Computed values

With PBEsol on r2SCAN+rVV10 geometries, we obtain for a slab model of the orthorhombic Pca21 Hf<sub>0.5</sub>Zr<sub>0.5</sub>O<sub>2</sub> (001) surface (free-standing, 6 cation layers) (polar axis c, Hf and Zr in alternate planes, 1×2 cell, with 2 × (OH⁻ added on the positive face and H⁺ added on the negative face), doped with 1 La for Hf and 1 interstitial H per 53 Å² cell, dopants in the outermost cation layer at the polarization's positive face) (remark: not checked against measurements) a solution energy (taking up hexagonal La2O3 and H2O and giving off monoclinic HfO2) of -1.742 eV per La.
With r2SCAN+rVV10, we obtain for an isolated slab with 6 metal-atom layers built from bulk P21/c HfO<sub>2</sub> in the (-111) orientation (bare, doped with 2 La for Hf and 1 O vacancy per 44 Å² cell, dopants in the second cation layer) (remark: not checked against measurements) a solution energy (taking up hexagonal La2O3 and giving off monoclinic HfO2) of 0.840 eV per La and a change on doping in the vacuum-level step (face near the dopants minus far face) of -0.83 eV.
Calculations on a freestanding (101)-oriented tetragonal ZrO<sub>2</sub> (P42/nmc) thin film with a thickness of 6 cation layers (indexed on a 3.6 × 3.6 × 5.2 Å cell, bare, doped with 1 La for Zr and 1 interstitial H per 45 Å² cell, dopants in the second cation layer) with one-shot HSE06 on r2SCAN+rVV10 orbitals and geometries (remark: not checked against measurements) yield a solution energy (taking up hexagonal La2O3 and H2O and giving off monoclinic ZrO2) of -0.126 eV per La.